{"compound": "amorphous HfO2 on amorphous Al2O3", "system": "Hf atom (bonded to 6 O at 2.01 to 2.40 Å; 2.3 Å from the defect's centre; 4.8 Å into the amorphous HfO2 from the interface) at an O vacancy (charge +2; 3.1 Å into the amorphous HfO2 from the interface) in a stack", "method": "r2SCAN ΔSCF on HSE06 geometries", "remark": "atoms' shifts narrowly missed their lab check; one small model of the interface; the frozen core made Hf's shifts 21% too large in test molecules", "core-level Hf 4f binding-energy shift (relative to the mean line inside the amorphous HfO2 without the defect) [eV]": 0.53}
{"compound": "hydroxylated alpha-phase Al2O3 (0001) with 15.3 × 10¹⁴ bridging OH groups per cm²", "system": "Al atom (in C2H6AlO; bonded to O and C, and to 2 O of the surface) of the adsorbed product of the step O-AlEt2* + H2O → O-AlEt(OH)* + C2H6 (earlier: AlEt3 monomer binds at O-H and loses Et as C2H6), coverage 0.73 per nm²", "method": "r2SCAN ΔSCF on r2SCAN+rVV10 geometries", "remark": "its lab check passed, but had no case like this; the product may have lower forms", "core-level Al 2p3/2 binding-energy shift (relative to the substrate's own line) [eV]": 0.01, "initial-state part of the Al 2p3/2 shift (relative to the substrate's own line) [eV]": -0.35, "final-state (screening) part of the Al 2p3/2 shift (relative to the substrate's own line) [eV]": 0.36}
{"compound": "β-gallia", "system": "Tc substituting for Ga, on the Ga site with 4 O neighbours at a mean 1.84 Å, net spin 1 μB at charge +3 and 2 μB at charge +2, in a metastable form at charge +2", "method": "HISS", "remark": "such barriers missed their lab check, and real ones can be far lower", "classical capture barrier from the configuration-coordinate curves (electron capture at charge +3) [eV]": 1.54, "Marcus capture barrier (electron capture at charge +3) [eV]": 1.64}
{"compound": "loss of C2H4 from Ni(C2H4)(CO)3 to give Ni(CO)3 in the gas phase", "method": "r2SCAN-D4//ωB97X-D3(BJ)", "remark": "not checked against measurements", "bond dissociation energy at 0 K [eV]": 0.89}